First-principles data

r2SCAN run on InTlAc2 (Fm-3m) finished: reflectivity at 450 nm = 67 %, reflectivity at 550 nm = 65 %, reflectivity at 633 nm = 68 %, reflectivity at 650 nm = 68 %
r²SCAN+rVV10 run on C10H12MnN2O8S2 (P21/c) finished: effective density of states for holes at room temperature = 7.5e+20 per cm³, energy separation to the next valence band of the same spin = 0.00 eV, E_VBM − E_VBM(opposite spin) = 2.26 eV
r²SCAN+rVV10 run on GaInTl2Se4 (I-4) finished: volume = 29.0 Å^3/atom
r²SCAN+U run on KVH2P2O6 (Cmc21) finished: mean local plus induced spin moment per V atom = 2 μ_B